Calculated properties

formula, space group, case, method, result
TaNb3Mo, Cm, -, r2SCAN, average QTAIM atomic volume of Ta 17.7 Å^3; average QTAIM atomic volume of Nb 17.0 Å^3; average QTAIM atomic volume of Mo 18.7 Å^3
orthorhombic AgCsCl2, -, -, r²SCAN+rVV10, electron band mass 0.42 m_0
Sc2Te3, P-1, -, r²SCAN+rVV10, average partial charge on scandium by Bader partitioning 1.69 e; average partial charge on tellurium by Bader partitioning -1.12 e
double perovskite ReLa2LiO6, -, -, r2SCAN, "unsigned on-site spin magnetic moment (Re, w/ SOC) 0.82 Bohr magnetons"
D019 SnNi3, -, -, r2SCAN, elastic stiffness constant C11 300 GPa; elastic stiffness constant C12 132 GPa; elastic stiffness constant C13 122 GPa; elastic stiffness constant C33 331 GPa; elastic stiffness constant C44 56.4 GPa
ZrTi2Pd3, P4/mmm, -, r2SCAN, E_f -0.54 eV/atom
Ga3Ru2Ca, "Cmcm, no. 63", -, r2SCAN, ρλ along the worst axis 30.9 ×10⁻¹⁶ Ω m²
V4Pt2CN, P-3m1, -, r2SCAN, number of electrons in occupied 3d states per V atom 3.8; V 3d-band center vs. E_F (occupied states) -2.79 eV; number of electrons in occupied 5d states per Pt atom 8.9; Pt 5d-band center vs. E_F (occupied states) -3.92 eV; number of electrons in occupied 2p states per C atom 3.3; C 2p-band center vs. E_F (occupied states) -4.75 eV
MoMn4Ru, F-43m, 99Ru Mössbauer spectrum, r2SCAN, ruthenium isomer shift referenced to metallic ruthenium -0.20 mm/s; ruthenium nuclear quadrupole coupling e²Qq -0.19 mm/s; electric field gradient V_zz at Ru -2.43 ×10²¹ V/m²; Ru quadrupolar asymmetry parameter η_Q 0.86
RhYNa2O4, "P2/m, no. 10", -, r2SCAN, "calculated smallest direct band-gap energy E_g,dir 1.47 eV"
Sc4MgRh3, P4/mmm, -, r2SCAN, average QTAIM atomic volume of Sc 11.3 Å^3; average QTAIM atomic volume of Mg 7.5 Å^3; average QTAIM atomic volume of Rh 29.7 Å^3
InCa2SbAs, "P21/m, no. 11", -, r²SCAN+rVV10, number of electrons in occupied 5s states per In atom 1.2; In 5s-band center vs. E_F (occupied states) -5.96 eV; number of electrons in occupied 5p states per In atom 2.1; number of electrons in occupied 5s states per Sb atom 1.8; Sb 5s-band center vs. E_F (occupied states) -9.23 eV; number of electrons in occupied 5p states per Sb atom 4.0
MnMg30BiO32, "P4/mmm, no. 123", -, r²SCAN+U, average QTAIM atomic volume of Bi 17.9 Å^3; average QTAIM atomic volume of Mg 4.6 Å^3; average QTAIM atomic volume of Mn 9.2 Å^3; average QTAIM atomic volume of O 14.3 Å^3
Sr2ZnSbP, P21/m, -, r²SCAN+rVV10 shifted to the HSE06 gap, "refractive index (589 nm, 3° from c) 3.38; n (λ = 589 nm, E nearly ⊥ bc) 4.11; real part of the refractive index for E ∥ b at 589 nm 4.57"
Co6Mn5Si, "Immm, no. 71", -, r2SCAN, mean atomic volume 11.3 Å^3/atom
TiCu6GeSe8, "F-43m, no. 216", -, r2SCAN, g(E_F) 0.84 per eV per atom
C6H3OP, "Pnma, no. 62", -, r²SCAN+rVV10, K/G 1.95; longitudinal speed of sound 3.69 km/s; sound velocity v_T (shear mode) 2.03 km/s; average sound velocity 2.27 km/s; θ_D 283 K; amorphous limit of the lattice thermal conductivity 0.76 W m⁻¹ K⁻¹
AgSc2Se, "Cmcm, no. 63", -, r2SCAN, mean atomic volume 20.7 Å^3/atom
Ti4NbPt5, P4/mmm, -, r2SCAN, g(E_F) 0.60 per eV per atom
AgMgSc2, "P4/mmm, no. 123", -, r2SCAN, elastic stiffness constant C11 138 GPa; elastic stiffness constant C12 9.6 GPa; elastic stiffness constant C13 52.1 GPa; elastic stiffness constant C33 104 GPa; elastic stiffness constant C44 60.1 GPa; elastic stiffness constant C66 28.5 GPa
C38H34N6O2, "P-1, no. 2", -, r²SCAN+rVV10 shifted to the HSE06 gap, n(0) 2.10; high-frequency dielectric constant 4.41; refractive index n (λ = 589 nm) 2.15; birefringence Δn at long wavelengths 0.681; optical anisotropy Δn (589 nm) 1.192; optical absorption edge at 1 μm⁻¹ (direct transitions only) 0.90 eV
CoPd12Pt3, P4/mmm, -, r2SCAN, net magnetic moment μ 0.50 μ_B/atom
Na2CaCeTe4, P2/m, -, r²SCAN+rVV10, calculated direct band gap with SOC 0.49 eV
RuTcHf2, "Fm-3m, no. 225", -, r2SCAN, average partial charge on hafnium by Bader partitioning 1.46 e; average partial charge on technetium by Bader partitioning -1.32 e; average partial charge on ruthenium by Bader partitioning -1.61 e
Ba3In4Sn4, Immm, -, r2SCAN, number of electrons in occupied 5p states per Ba atom 6.0; Ba 5p-band center vs. E_F (occupied states) -14.19 eV; number of electrons in occupied 5s states per In atom 1.4; In 5s-band center vs. E_F (occupied states) -5.16 eV; number of electrons in occupied 5p states per In atom 2.0; In 5p-band center vs. E_F (occupied states) -3.26 eV
Hg2AsCl2, "C2/m, no. 12", -, HSE06, calculated electronic band gap 2.26 eV
RhSc2Ge2, "C2/m, no. 12", -, r2SCAN, number of electrons in occupied 4p states per Ge atom 3.1; Ge 4p-band center vs. E_F (occupied states) -3.24 eV
monoclinic double perovskite NbNdBa2O6, "C2/m, no. 12", -, r2SCAN, electron band mass 0.75 m_0
CsCl-type LiAu, Pm-3m, -, r2SCAN, imaginary part of the interband dielectric function at 0.5 eV 20; imaginary part of the interband dielectric function at 0.75 eV 22; imaginary part of the interband dielectric function at 1 eV 28; imaginary part of the interband dielectric function at 1.25 eV 35; imaginary part of the interband dielectric function at 1.5 eV 29; imaginary part of the interband dielectric function at 2 eV 14
Pt2RhYSi2, "P-3m1, no. 164", -, r2SCAN, number of electrons in occupied 3p states per Si atom 2.9; Si 3p-band center vs. E_F (occupied states) -4.42 eV
CrB-type AlZr, "Cmcm, no. 63", -, r2SCAN, shortest Al–Al distance 2.64 Å; Zr–Al nearest-neighbor distance 2.89 Å
AlCr2, "P-3m1, no. 164", -, r2SCAN, reflectivity at 450 nm 52 %; reflectivity at 550 nm 52 %; reflectivity at 633 nm 56 %; reflectivity at 650 nm 56 %